Computed values

crystal & space group & theory & average volume per atom [Å^3/atom] \\
\hline
Na$_{2}$YTe$_{2}$F & No. 65 & PBE & 29.0 \\